Simulation summary

r²SCAN on r²SCAN+rVV10 geometries gives a Br atom (bonded to Ti, and to Ti of the surface; Br-Ti 2.52 Å, Br-surface Ti 2.58 Å; one of 2 alike) of intact adsorbed TiBr4 on bare (001) surface of C54-TiSi2 (coverage 0.64 per nm²) (remark: the thin slab distorts; the surface is metastable, as it has a lower form; partly dissociated, with a bond stretched by over 18%) a Bader charge on Br in the ground state of -0.63 e, a Bader atomic charge q(Br) in the core-hole final state, hole charge counted of -0.04 e and a Bader electrons gained by the adsorbate upon core-hole creation (overestimates the charge transfer) of 0.59.

DFT (r2SCAN) gives interstitial Br diffusion in cubic AuAl2 [Fm-3m] (at the highest saddle for diffusion in three dimensions, Br next to 5 Al and 2 Au, host Al displaced off the lattice sites) a partial charge on bromine from Bader analysis of -0.81 e and a volume of the Br atom's Bader basin of 22.9 Å^3.

r²SCAN on r²SCAN+rVV10 geometries predicts that a Br atom (bonded to H, and to Ga of the surface) of intact adsorbed HBr on clean (10-10)-oriented GaN surface (coverage 1.01 per nm²) (remark: at best metastable, as a reacted form is lower) has a Bader charge on Br in the ground state of -0.08 e, a Bader atomic charge q(Br) in the core-hole final state, hole charge counted of 0.38 e and a Bader electrons gained by the adsorbate upon core-hole creation (overestimates the charge transfer) of 0.29.

r²SCAN on r²SCAN+rVV10 geometries gives a Br atom (bonded to Ga; accepting an H bond from O; one of 3 alike) of intact adsorbed GaBr3 on SiO2(101) (α-cristobalite, single SiOH: 4.9 nm⁻²) (coverage 0.61 per nm²) a Bader charge on Br in the ground state of -0.51 e, a Bader atomic charge q(Br) in the core-hole final state, hole charge counted of 0.17 e, a Bader electrons gained by the adsorbate upon core-hole creation (overestimates the charge transfer) of 0.09 and a range of initial-state Br 3d5/2 core-level shifts among like atoms (max − min) of 0.30 eV.

r²SCAN on r²SCAN+rVV10 geometries predicts that a Br atom (bonded to Hf of the surface) of reacted HBr (split into Br (on Hf) and H (on O)) on amorphous HfO2 surface with F at an areal density of 6.7 atoms/nm² (coverage 0.84 per nm²) (remark: one small patch, and a learned potential made the glass; the surface is metastable, as it has a lower form; other products may be lower) has a Bader charge on Br in the ground state of -0.69 e, a Bader atomic charge q(Br) in the core-hole final state, hole charge counted of 0.08 e and a Bader electrons gained by the adsorbate upon core-hole creation (overestimates the charge transfer) of 0.23.

r²SCAN on r²SCAN+rVV10 geometries predicts that a Br atom (bonded to 2 La of the surface; accepting an H bond from O) of reacted HBr (split into Br (on La) and H (on O)) on bare hexagonal La2O3(0001) surface (coverage 0.83 per nm²) (remark: other products may be lower; a little less sure, as it converged slowly) has a Bader atomic charge q(Br) in the core-hole final state, hole charge counted of 0.03 e and a Bader electrons gained by the adsorbate upon core-hole creation (overestimates the charge transfer) of 0.20.